{"compound": "orthorhombic Al2Se3", "space_group": "Imm2, orthorhombic", "experiment": "Al2Se3 (wurtzite, P63mc): band gap = 3.1 eV (298 K)", "method": "DFT-HSE06", "computed Eg (direct) [eV]": 2.509}